Compound  Symmetry  System  Functional  Remark  Ionization potential (IP) [eV]
BaHfTe<sub>3</sub>(100)  #62  12.0 Å slab  GGA-PBEsol  -  5.08
SnBiSbTe4  R3m  sheet, 2 layers  optB88-vdW  doubtful  5.03